Within HSE06 hybrid DFT, near-interfacial V_O defect with one F atom added, a-Al2O3 on a-In3GaZn2O8 (d_int = 1.3 Å (in a-Al2O3, from interface #1)) (remark: one site in one model; shallow levels aren't counted) is found to have a stable charge across the gap of amorphous In3GaZn2O8 of 1 e.

V_O near the a-HfO2/a-In3GaZn2O8 interface (5.0 Å from interface 1 in a-In3GaZn2O8, coordinated by 3 Ga and 1 Zn) was studied in r2SCAN meta-GGA (remark: one site in one model; shallow levels aren't counted; the defect moves or rebonds away from this site; a lower structure may be missing), where its stable charge across the gap of amorphous In3GaZn2O8 equals 2 e.